Computed values

SCAN predicts that RuTiSr2O6 in Fm-3m (remark: doubtful: it includes the strain energy of another functional's geometry) has an energy of mixing from SrTiO3 and SrRuO3 in the Pm-3m structure of -25.66 meV/atom.